First-principles data

Sc5In2N7 (Immm), Hg substituting for In, 1 in 4 by PBEsol → lattice parameter a 3.224 angstrom, b-axis length 4.536 angstrom, unit cell dimension c 22.41 angstrom, average bond length at the dopant site (6 nearest neighbors) 2.402 angstrom, volumetric strain based on volume per atom 0.886 %
half-Heusler ZrCoBi, Fe(Co) defect, 25% Fe substitution by PBEsol → lattice parameter a 6.157 angstrom, average bond length at the dopant site (8 nearest neighbors) 2.671 angstrom, volumetric strain based on volume per atom 0.812 %
RuCuAl3 (I4mm), Ge substituting for Al (next to 2 Al, 4 Cu and 4 Ru), 1 in 15 by PBE → lattice parameter a 3.185 angstrom, unit cell dimension c 13.84 angstrom, average bond length at the dopant site (10 nearest neighbors) 2.711 angstrom, volumetric strain based on volume per atom 0.652 %
Mg2Zn3O5 (Imm2) by PBEsol → lattice parameter a 3.233 angstrom, b-axis length 16.09 angstrom, unit cell dimension c 4.560 angstrom
cubic In₄As₃P (P4̄3m), Si(As) defect, sublattice concentration 1/12 by PBE → lattice parameter a 6.111 angstrom, average bond length at the dopant site (4 nearest neighbors) 2.589 angstrom, volumetric strain based on volume per atom -0.278 %
Ga2Al2NSb3 (P-4m2) by PBEsol → lattice parameter a 4.059 angstrom, unit cell dimension c 11.50 angstrom, ρ_calc 5.018 g/cm^3, average nearest-neighbor distance 2.450 angstrom, average distance between N and its 4 nearest neighbours 2.189 angstrom
tetragonal Ag₂InAlSe₄ (I4̄), Si(Al) defect, sublattice concentration 1/4 by PBEsol → lattice parameter a 5.984 angstrom, unit cell dimension c 11.52 angstrom, average bond length at the dopant site (4 nearest neighbors) 2.359 angstrom, volumetric strain based on volume per atom 0.463 %
trigonal IrPtCu (P3m1) by PBE → lattice parameter a 2.730 angstrom, unit cell dimension c 6.591 angstrom, ρ_calc 17.59 g/cm^3, average nearest-neighbor distance 2.652 angstrom, average distance between Pt and its 12 nearest neighbours 2.733 angstrom